Task: estimate the r²SCAN+rVV10 result for a vacancy of N at the 180° domain wall on (10-10) in wurtzite AlN (the zigzag inversion boundary IDB*, charge +1, one defect per 185 Å² of wall, wall moving held flat) (remark: not checked against measurements; uncorrected for its images' field, which can attract the wall).
Answer: barrier for the wall to step through the defect (easier direction) 5.304 eV, barrier for the wall to step through the defect (harder direction) 5.562 eV, highest overall climb for the wall to pass the defect (easier direction) 6.263 eV and highest overall climb for the wall to pass the defect (harder direction) 6.274 eV

Q: What does r²SCAN with semicore states give for a Zn atom (bonded to 4 O at 1.93 to 2.14 Å) in amorphous ternary oxide containing gallium and zinc in a mole ratio of 1 to 1 (defect-free quenched configuration #2) (remark: such values missed their lab check; a learned potential made the glass)?
A: The quadrupole coupling C_Q of ⁶⁷Zn is 24.8 MHz.

Q: What does r²SCAN+rVV10 give for a substrate-free ultrathin film of anatase-type TiO₂ (parent space group I41/amd, (110) orientation, 12 cation layers) (without adsorbed species) (remark: not checked against measurements)?
A: The surface energy (mean of both faces) is 1.5 J/m2 and the magnitude of the difference between its faces' vacuum levels is 0.01 eV.

Q: What does r²SCAN+rVV10 give for the band of the symmetric C-H stretch of CH3 bonded to Si (3 modes per cell) at the reacting site after the step O-H* + SiMe3(NMe2) → O-SiMe3* + HNMe2 on 4H-SiC(0001) surface with each topmost Si atom terminated by one OH group (1.0 nm² supercell) (remark: not checked against measurements; an idealized termination; the product may have lower forms)?
A: The infrared intensity (per cell, field normal to the surface) is 9.7 km/mol.